Simulation summary

## SrZrSi2O7 [#14]
r2SCAN+rVV10 results
shear modulus: 54 GPa
Young's modulus of elasticity: 138 GPa

## Cs6CaTe4 [#186]
r2SCAN+rVV10 results
shear modulus: 4 GPa
Young's modulus of elasticity: 11 GPa

## ScNiP [#62]
r²SCAN results
shear modulus: 97 GPa
Young's modulus of elasticity: 242 GPa

## AcTiO3 [#221]
r2SCAN+rVV10 results
shear modulus: 80 GPa
Young's modulus of elasticity: 210 GPa

## ScHf4C3N2 [#166]
r²SCAN results
shear modulus: 194 GPa
Young's modulus of elasticity: 461 GPa

## Li5Nb7S14 [C2/c]
r²SCAN results
shear modulus: 50 GPa
Young's modulus of elasticity: 122 GPa

## Nb6ReAu [#200]
r²SCAN results
shear modulus: 90 GPa
Young's modulus of elasticity: 237 GPa

## Na4MnO4 [#2]
r2SCAN+U results
shear modulus: 29 GPa
Young's modulus of elasticity: 74 GPa